crystal  space group  case  method  remark  result
film of CoPd on silica  -  -  r²SCAN with HSE06 band edges  a learned potential made the glass; doubtful  EF − Ev at the interface 4.61 eV
P-6m2 MoC(10-10) on P-3m1 SrZn2As2(10-11)  -  -  r²SCAN+rVV10  this method failed a lab check: work of separation  ideal work of separation (W_sep) 1.24 J/m²
cubic barium magnesium tungstate (110)/monoclinic titanium trisulfide (101̄) stack  -  -  r²SCAN+rVV10  -  ideal work of separation (W_sep) 0.524 J/m²; shortest nearest-neighbor distance across the interface 1.79 Å; interface dipole (ID) -0.679 eV
tetragonal barium titanate (110)/orthorhombic Sr₃As₄(010) stack  -  -  r²SCAN+rVV10 with HSE06 band edges  -  valence band step from Sr₃As₄ to BaTiO₃ -3.04 eV; conduction band step from Sr₃As₄ to BaTiO₃ -0.889 eV
cubic dysprosium oxide (110)/rhombohedral Ba₂BiSbO₆(101̄4) stack  -  -  r²SCAN+rVV10 with HSE06 band edges  4f levels left out  valence band step from Ba₂BiSbO₆ to Dy₂O₃ -1.48 eV; conduction band step from Ba₂BiSbO₆ to Dy₂O₃ 1.31 eV
P21/m TaS3(10-1) on Fm-3m TiC(100)  -  -  r²SCAN+rVV10  -  ideal work of separation (W_sep) 0.498 J/m²; shortest nearest-neighbor distance across the interface 1.78 Å; contact potential difference Φ(TaS₃) − Φ(TiC) 0.254 eV
trigonal lanthanum oxysulfide (0001)/paraelectric barium aluminate (0001) stack  -  -  r²SCAN+rVV10 with HSE06 band edges  -  valence band step from BaAl₂O₄ to La₂O₂S 1.35 eV; conduction band step from BaAl₂O₄ to La₂O₂S -0.206 eV
fcc silver(110)/tetragonal Nb₅Se₄(110) stack  -  -  r²SCAN+rVV10  -  ideal work of separation (W_sep) 1.17 J/m²; shortest nearest-neighbor distance across the interface 2.68 Å; contact potential difference Φ(Ag) − Φ(Nb₅Se₄) 0.501 eV
TcTa  Pm3̄m  -  r²SCAN+rVV10  -  W_adh with MgO(001) (DFT, r²SCAN+rVV10) 1.27 J/m²
P6/mmm MgB2(10-11) on Pnma Ni2Si(001)  -  -  r²SCAN+rVV10  -  ideal work of separation (W_sep) 3.23 J/m²; shortest nearest-neighbor distance across the interface 1.97 Å; contact potential difference Φ(MgB₂) − Φ(Ni₂Si) -0.976 eV
tetragonal NbPd₃(001)/trigonal CaMg₂Sb₂(0001) stack  -  -  r²SCAN+rVV10  this method failed a lab check: work of separation  ideal work of separation (W_sep) 2.05 J/m²
Pnma SrIn2O4(001) on C2/c BiVO4(110)  -  -  r²SCAN+rVV10  -  ideal work of separation (W_sep) 0.971 J/m²; shortest nearest-neighbor distance across the interface 2.13 Å; interface dipole (ID) 0.287 eV
monoclinic scandium disilicate (110)/monoclinic zirconia(110) stack  -  -  r²SCAN+rVV10 with HSE06 band edges  -  valence band step from ZrO₂ to Sc₂Si₂O₇ -0.490 eV; conduction band step from ZrO₂ to Sc₂Si₂O₇ 0.694 eV
cubic rubidium bromide (100)/wolframite indium niobate (111̄) stack  -  -  r²SCAN+rVV10 with HSE06 band edges  -  valence band step from InNbO₄ to RbBr 0.547 eV; conduction band step from InNbO₄ to RbBr 1.04 eV
tetragonal silver indium selenide (101)/rhombohedral antimony telluride (0001) stack  -  -  r²SCAN+rVV10  -  ideal work of separation (W_sep) 0.251 J/m²; shortest nearest-neighbor distance across the interface 2.99 Å; interface dipole (ID) 0.297 eV
Ba3La4O9  R3  (0001) surface  r2SCAN  may be polar  surface energy γ 0.8 J/m²